Compound & System & Theory & Remark & Adsorption energy for molecular (undissociated) adsorption, negative if favourable [eV] \\
\hline
bare Mo(110) surface & tricarbonyl(trimethylenemethane)ruthenium adsorbed on a full inhibitor layer of acetic acid (bound by AcOH → C2H3O* + O* + ½ H2; 3.9 per nm²), less one molecule per cell,, slab cell with a surface area of 1.54 nm² & optB88-vdW//r2SCAN+rVV10 & not checked against measurements; it binds more strongly between the inhibitors & -0.49 \\
bare W(110) & hexamethyldisilazane adsorbed, 1.13 nm² cell & RPBE//r2SCAN+rVV10 & not checked against measurements & 1.08 \\
clean (100) surface of TiN & W(CO)6 adsorbed on a full inhibitor layer of butanethiol (bound by BuSH → C4H9S* + ½ H2; 5.6 per nm²), slab cell with a surface area of 1.78 nm² & rev-vdW-DF2//r2SCAN+rVV10 & not checked against measurements; its electronic state is in doubt; the reference layer relaxed to a lower form & -0.26 \\
OH-terminated amorphous SiO2 (4.1 OH nm⁻²) & (1,3-cyclohexadiene)(p-cymene)ruthenium adsorbed, slab cell with a surface area of 1.45 nm² & HSE06-D3(BJ)//r2SCAN+rVV10 & not checked against measurements; one patch of a glass that a learned potential made; the slab has a lower form & -1.37 \\